When 2 Sc_Mg + 2 N_O in 16-formula-unit rock-salt MgO (lowest arrangement found, stress-free, space group Fmmm, pseudocubic axes a ≤ b ≤ c, single domain at 0 K and fixed strain) is calculated with DFT-PBEsol (remark: not checked against measurements; r2SCAN+rVV10 misses the rise in permittivity seen in real (Be,Mg)O films), the permittivity between fields of ±1 MV/cm (along c) is 13.0, the polarization induced by 1 MV/cm (along c) is 1.07 μC/cm² and the energy density stored at 1 MV/cm (along c) is 0.53 J/cm³. When a Ga atom (bonded to 4 O; 3.42 Å from the defect) at an O vacancy (charge 0; the missing O was bonded to 3 Ga; nearest metals Ga at 1.5 Å, Ga at 1.6 Å, Ga at 2.1 Å, Ga at 3.3 Å and Ga at 3.4 Å) in amorphous In-Ga oxide (In:Ga = 1:5) is calculated with DFT-r2SCAN (remark: such values missed their lab check; a learned potential made the glass), the quadrupole coupling C_Q of ⁷¹Ga is -20.0 MHz and the field-gradient asymmetry η is 0.57. When a shorted parallel-plate capacitor made of (0001)-oriented WZ Al0.67Sc0.33N and (111)-oriented, titanium-terminated TiN electrodes (8 cation planes thick, ordered alloy with zigzag chains of the rarer cation, rock-salt TiN strained to fit the film, single domain, with Mg in place of all the outermost cations at its top interface, at the bottom electrode) is calculated with PBEsol on r2SCAN+rVV10 geometries (remark: the same calculation in r2SCAN+rVV10 missed its lab check; the electrode is strained by up to 5.6%; an interface reacted; includes any change in the interface's bonding), the change in the electron barrier on polarization switching (pointing away from the electrode minus toward it) is -1.07 eV. We ran rev-vdW-DF2 on a 4-atom niobium nucleus on the clean AlN(10-10) surface (lowest form found, unreacted with the surface) (remark: the same calculation in r2SCAN+rVV10 missed its lab check; the flat form isn't level) and found that its binding energy per atom against isolated adatoms (positive if bound) is 1.44 eV, its energy to detach one atom as an isolated adatom is 1.87 eV, its energy per atom relative to the bulk metal is 1.73 eV and its energy to split into adsorbed clusters of 2 and 2 atoms is 2.97 eV. When vacant O site near the junction of GeO2 with the (001) surface of Ge (1.9 Å into the amorphous GeO2 from interface 1, total charge 0, reaction: Ge-Ge + HF → Ge-F + H-Ge) is calculated with r2SCAN + harmonic transition-state theory (remark: one path at one site in one model; an end point may not be fully relaxed; the products have a lower arrangement; only H's modes are counted; no tunnelling; not checked against measurements), the kinetic isotope effect on the reverse rate, hydrogen over deuterium (at 125 °C) is 2.6 and the kinetic isotope effect on the reverse rate, hydrogen over deuterium (at 400 °C) is 1.9. We ran RPBE ΔSCF on r2SCAN+rVV10 geometries on a Co atom (in C6H5CoO; bonded to 6 C, and to 3 Cu of the surface) of the adsorbed product of the step CoCp(CO)2 → Co(C5H5)(CO)* + CO* on Cu(111) (clean surface) (coverage 1.14 per nm²) (remark: its lab check passed, but had no case like this; not fully relaxed in its magnetic state; its calibration, in a metal, may not carry over; the product may have lower forms; less sure for a transition metal in a compound) and found that its core-level Co 2p3/2 binding energy (from the Fermi level, calibrated to one measured line) is 778.57 eV. When a Hf atom (bonded to 1 H at 1.82 Å and 5 O at 1.95 to 2.69 Å; bonded to the added H; 2.6 Å into the amorphous Hf0.5Zr0.5O2 from the SiO2/Hf0.5Zr0.5O2 interface nearest the channel's lower face) at interstitial H (charge -1; 1.6 Å into the amorphous Hf0.5Zr0.5O2 from the SiO2/Hf0.5Zr0.5O2 interface nearest the channel's lower face) in a stack of Hf0.5Zr0.5O2 on Si(001) with an interfacial SiO2 layer is calculated with HSE06 ΔSCF (remark: atoms' shifts narrowly missed their lab check; one small model of the interface; includes a wider rearrangement of the stack; a final state kept from drawing electrons into an empty level; the frozen core made Hf's shifts 21% too large in test molecules), the core-level Hf 4f binding-energy shift (relative to the mean line inside the amorphous Hf0.5Zr0.5O2 without the defect) is -0.67 eV. We ran DFT-HSE06 on Os on Ga's site in wurtzite GaN (space group P63mc) (charge 0, spin 1/2, about Cs symmetry, nucleus: Ga with 4 N at 1.94 to 1.97 Å, 3.32 Å from the atom with the most spin, mean of 2 alike) (remark: the isotropic part lacks core polarization) and found that its principal ⁶⁹Ga hyperfine value (smallest in size) is 29.0 MHz, its principal ⁶⁹Ga hyperfine value (middle in size) is 29.4 MHz and its principal ⁶⁹Ga hyperfine value (largest in size) is 34.1 MHz. When the breaking of the Si-O bond in a cluster model of SiO2, Si(OSiH3)(OH)2-OH, on reaction with H2F3⁻ in the aqueous phase (3 further explicit waters, etchant at 1 mol/L, associative path) is calculated with r2SCAN-D4/SMD//B3LYP-D4 (remark: this method missed its lab check), the Gibbs energy barrier at 25 °C (largest rise from the reactants or any minimum reached first) is 49.0 kJ/mol and the log10 of the Eyring rate per bond in s⁻¹ (25 °C, 1 mol/L of etchant) is 4.2. When an In atom (bonded to 6 O; to 5 O without the defect; 2.68 Å from the defect) (the higher in coupling of 2 such) at interstitial H (charge -1; as a hydroxyl; nearest metals Zn at 2.6 Å, Zn at 2.6 Å, In at 2.7 Å, In at 2.7 Å and Zn at 3.0 Å) in amorphous oxide of In and Zn in the atomic ratio 1:1 is calculated with DFT-r2SCAN (remark: such values missed their lab check, which had only other elements; a learned potential made the glass; it may ionize in a larger cell; metals trap two of the electrons, and in HSE06 such forms are almost never as stable as charge +1; includes a lasting rearrangement of the glass), the quadrupole coupling C_Q of ¹¹⁵In is 288 MHz and the field-gradient asymmetry η is 0.63. We ran binary-encounter-Bethe (BEB) theory on Hartree-Fock orbitals with an ωB97M-V threshold on gaseous AlCl2(OiPr) (name: dichloro(isopropoxo)aluminium) (remark: this method missed its lab check) and found that its peak total electron-impact ionization cross section is 17.3 Å². When the complex formed by substitutional Ca on the Ga site and substitutional Cl on the O site in monoclinic Ga2O3 (charge +1, spin 1/2, on the O site with 3 Ga at a mean 1.91 Å and the Ga site with 6 O at a mean 2.00 Å, about C1 symmetry, nucleus: Cl with 2 Ga at 2.24 to 2.41 Å and 1 Ca at 2.55 Å, part of the defect, 3.39 Å from the atom with the most spin) is calculated with DFT-HSE06 (remark: the isotropic part lacks core polarization; in a test radical the isotropic part was over 25% off the all-electron value), the principal ³⁵Cl hyperfine value (smallest in size) is 0.05 MHz, the principal ³⁵Cl hyperfine value (middle in size) is -0.57 MHz and the principal ³⁵Cl hyperfine value (largest in size) is -0.61 MHz.